DFT results

formula  system  theory  remark  initial-state part of the Ge 2p shift (relative to the mean line inside the Si0.5Ge0.5 without the defect) [eV]  final-state (screening) part of the Ge 2p shift (relative to the mean line inside the Si0.5Ge0.5 without the defect) [eV]
coherent epitaxial Si0.5Ge0.5 film on Si(001)  Ge atom (bonded to 3 Si at 2.38 to 2.42 Å and 1 Ge at 2.43 Å; 3.8 Å from the defect's centre; 0.7 Å into the Si0.5Ge0.5 from the interface) at a Ge vacancy (charge -1; spin moment 1 μB; 3.5 Å into the Si0.5Ge0.5 from the interface) in a stack  PBEsol ΔSCF on HSE06 geometries  atoms' shifts narrowly missed their lab check; one small model of the interface  -0.27  -0.05